Calculated properties

MgCdPtO₄ (space group P1)
functional: HSEsol
magnetic moment: 0.00 μB per atom

LuCo4B4 (space group P42/n)
functional: DFT (r2SCAN)
remark: the magnetic order is undecided
magnetic moment: 0.00 μB per atom